Simulation summary

Pt2Si3 in P63/mmc, (0001) surface, 6.0 Å film; PET-OMAD-S (machine-learned potential); surface formation energy 1.30 J/m2
wurtzite HgSe in P63mc, (11-20) surface, 10.9 Å film; PBEsol; surface formation energy 0.17 J/m2
K4ZnP2 in R-3m, rhombohedral, (11-20) slab, 8.5 Å thin film; r²SCAN; surface formation energy 0.36 J/m2
ZrMoIr2Si2 in Pmn21, orthorhombic, (100) slab, 5.7 Å thin film; MACE-MPA-0 (machine-learned potential); surface formation energy 2.49 J/m2
Ta2O5 in Cmmm, orthorhombic, (110) slab, 7.3 Å thin film; LDA; surface formation energy 0.82 J/m2
alpha-MoSi2 in I4/mmm, (110) surface, 13.5 Å film; r²SCAN; surface formation energy 2.29 J/m2
Co2Pd in I4/mmm, tetragonal, (110) slab, 5.5 Å thin film; PBEsol; surface formation energy 2.32 J/m2
Cs2S3 in Cmc21, orthorhombic, (100) slab, 15.7 Å thin film; vdW-DF-C09 (remark: doubtful: it includes the strain energy of another functional's geometry); surface formation energy 0.34 J/m2
ordered In0.5Al0.5Sb in P3m1, trigonal, (11-20) slab, 6.7 Å thin film; optB88-vdW; surface formation energy 0.50 J/m2
TiTaSi2 in P-6m2, hexagonal, (010) slab, 7.3 Å thin film; vdW-DF-cx (remark: doubtful: it includes the strain energy of another functional's geometry); surface formation energy 2.37 J/m2
TaInSe2 in P-6m2, (11-20) surface, 10.2 Å film; PBEsol; surface formation energy 0.91 J/m2
ordered Mg0.75Zn0.25O in I4/mmm, tetragonal, (100) slab, 6.4 Å thin film; PBE; surface formation energy 0.81 J/m2
ordered In0.8Ga0.2Sb in R3m, rhombohedral, (11-20) slab, 7.0 Å thin film; PBE; surface formation energy 0.37 J/m2
Hf3ZrCN3 in R3m, rhombohedral, (11-20) slab, 6.5 Å thin film; PET-OMAD-S (machine-learned potential); surface formation energy 3.05 J/m2
CoAgSn2 in Pmn21, orthorhombic, (100) slab, 7.8 Å thin film; PBEsol; surface formation energy 0.70 J/m2
TaSi2C3 in P3m1, (11-20) surface, 6.3 Å film; PET-OMat-S (machine-learned potential); surface formation energy 2.07 J/m2